Simulation summary

| Formula | Case | Theory | Remark | Segregation energy from the seventh atomic layer to the third atomic layer (a fourfold site) (negative if favourable) [eV] | Segregation energy from the seventh atomic layer to the third atomic layer (a threefold site next to one anion) (negative if favourable) [eV] |
|---|---|---|---|---|---|
| bare GaAs(001)-β2(2×4) | neutral Se atom on As's site, 2.55 nm² cell | r2SCAN+rVV10 | this method missed its lab check; includes a rearrangement of the surface; the reference has a trapped carrier, so it depends on that one's depth | -0.37 | -0.98 |